* Ag1 Co1 Sn2 in Pmn2$_1$, #31: PBE ΔH$_f$ 0.11 eV atom⁻¹
* Mg2 S1 Te1 in P3m1, #156: PBE+D3 (remark: doubtful: it includes the strain energy of another functional's geometry) ΔH$_f$ -1.13 eV atom⁻¹
* Pb1 S1 Se1 Sn1 in R3m, #160: PBEsol ΔH$_f$ -0.50 eV atom⁻¹
* PbAl2TiO6 in P4/mmm: SevenNet-l3i5 (machine-learned potential) ΔH$_f$ -2.18 eV atom⁻¹
* Hf2ZrTiS8 in I-42m: PBEsol ΔH$_f$ -1.34 eV atom⁻¹
* Nb1 Te8 W3 in P-6m2, #187: SCAN (remark: doubtful: it includes the strain energy of another functional's geometry) ΔH$_f$ -0.12 eV atom⁻¹
* Ca2N in R-3m: PBEsol ΔH$_f$ -1.06 eV atom⁻¹
* Ba2InNbO6 in P4/mmm: r2SCAN ΔH$_f$ -2.84 eV atom⁻¹
* zinc-blende SiGe: PBEsol ΔH$_f$ 0.03 eV atom⁻¹
* Br1 Cs2 I5 Zr1 in I4mm, #107: r2SCAN+D3(BJ)-ATM ΔH$_f$ -1.78 eV atom⁻¹
* Al3 As2 In1 P2 in I2$_1$2$_1$2$_1$, #24: PET-OMat-S (machine-learned potential) ΔH$_f$ -0.46 eV atom⁻¹
* Co3 Fe5 in Im-3m, #229: r2SCAN+rVV10 (remark: doubtful: it includes the strain energy of another functional's geometry) ΔH$_f$ -0.18 eV atom⁻¹
* Be1 O2 Zn1 in P3m1, #156: AM05 ΔH$_f$ -1.99 eV atom⁻¹
* C1 Cd3 Se1 in Pmmm, #47: SevenNet-l3i5 (machine-learned potential) ΔH$_f$ 0.42 eV atom⁻¹
* Ge2 Pb1 Se3 in P-3m1, #164: PET-MAD-S 1.6 (machine-learned potential) ΔH$_f$ -0.30 eV atom⁻¹
* Al4 As2 N1 P1 in Pmm2, #25: PET-OMat-S (machine-learned potential) (remark: doubtful: it includes the strain energy of another functional's geometry) ΔH$_f$ 0.04 eV atom⁻¹
* Au1 Ni1 Sn2 in R3, #146: PET-OMat-S (machine-learned potential) ΔH$_f$ -0.19 eV atom⁻¹
* Ni2 Pt1 Si4 Ti1 in Pm, #6: PET-OMat-S (machine-learned potential) ΔH$_f$ -0.42 eV atom⁻¹
* bismuth antimonide in F-43m, #216: PBE+D4 ΔH$_f$ 0.37 eV atom⁻¹
* Mn2 Nb2 Sc1 Ta1 in Imm2, #44: PBE (remark: doubtful: it includes the strain energy of another functional's geometry) ΔH$_f$ 0.00 eV atom⁻¹
* Hf2 S3 Se3 Zr1 in P3m1, #156: PET-MAD-S 1.6+D3(BJ) (machine-learned potential) ΔH$_f$ -1.73 eV atom⁻¹
* PtSSe in P1: r2SCAN (remark: doubtful: it includes the strain energy of another functional's geometry) ΔH$_f$ -0.43 eV atom⁻¹
* S3 Si1 Zn1, 2D form: rev-vdW-DF2 ΔH$_f$ -0.48 eV atom⁻¹
* Cd1 Mg2 O6 Zn3 in Cm, #8: MACE-MPA-0+D3(BJ) (machine-learned potential) ΔH$_f$ -1.91 eV atom⁻¹